At the r²SCAN level, Ta3W2In (Cmcm) shows a volumetric mass density of 15.51 g/cm3, a cohesion energy of 7.05 eV/atom and a DOS at EF of 0.623 per eV per atom. According to r²SCAN, LiBiSe2 (No. 166) has a magnetic moment of 0.00 Bohr magnetons per atom. According to PBEsol, the (100) CaNi4Al surface (No. 65) (non-spin-polarized) has a surface energy γ of 1.77 J/m2. At the r²SCAN level, the (001) surface of HfPt5Si (P4/mmm) shows an electron work function of 4.83 eV. At the PBEsol level, Cr2TiN2H (No. 164) shows a magnetic moment of 0.00 Bohr magnetons per atom. According to r²SCAN, the (001) ordered Hf0.25Ti0.75O2 surface (No. 4) has a surface energy γ of 1.07 J/m2. At the r²SCAN level, a neutral Ni vacancy in Hf2Ni3Si4 (Cmce) (Ni-rich) shows a formation energy of 1.95 eV. At the r²SCAN level, Ca3C3Se (No. 187) shows a theoretical E_gap of 1.45 eV. At the r²SCAN level, Fe3Co4Ga (No. 123) shows a magnetic moment of 1.87 Bohr magnetons per atom. According to r²SCAN, interstitial Na in NaGaSi2O6 (I41/a) has a binding energy for single-Na insertion of -0.64 eV, a ΔV on adding one Na atom of 11.8 Å^3, a single-Na insertion potential of -0.64 V, a net cell magnetic moment change ΔM for one added Na atom of 0.00 μ_B and an insertion voltage of the first Na atom of -0.64 V. According to r²SCAN, trisodium borate (No. 176) has a formation enthalpy of -2.11 eV/atom. According to r2SCANh, TlLa16In14IrO48 (No. 2) has a cell volume per atom of 13.9 Å^3/atom. At the r2SCAN+U ΔSCF, scaled to measurement level, Li2SrCaGa2N4 (P21/c) shows an estimated lowest 4f→5d absorption energy of Ce³⁺ of 2.21 eV. According to PBEsol, the (211) surface of MnSi2 (I4/mmm) has an electron work function of 4.79 eV. At the r2SCAN+rVV10 level, Na2ThBr4Cl2 (No. 136) (face: (0 0 1)) shows a proportion of the equilibrium crystal habit covered by {001} faces of 21 %. At the r2SCAN, without spin-orbit coupling, over all directions level, CaBi2O4 (P42/mbc) shows a conduction-band effective mass of 0.94 m_e. At the r2SCAN+rVV10 level, K2MgSiS4 (No. 70) shows a formation enthalpy of -1.38 eV/atom. According to HSE06, SrZr4N6 (No. 63) has a theoretical E_gap of 1.42 eV. At the r²SCAN level, the (01-12) surface of LaAlN2 (P3121) shows an ionization potential of 4.00 eV. According to r²SCAN, GdMg11TiSi11O36 (No. 6) has a formation enthalpy of -2.84 eV/atom. According to r2SCAN+rVV10, Mg3ZnIn8S16 (No. 6) has a formation enthalpy of -0.99 eV/atom. According to r²SCAN, the (321) Pd3B2 surface (No. 206) has a surface energy γ of 1.30 J/m2. At the G0W0 from r2SCAN level, Na7LiPt8As8S16 (No. 1) (against: InP) shows a theoretical Eg (G0W0) of 2.62 eV. At the r²SCAN level, CaHf4O9 (No. 2) shows a cell volume per atom of 11.9 Å^3/atom.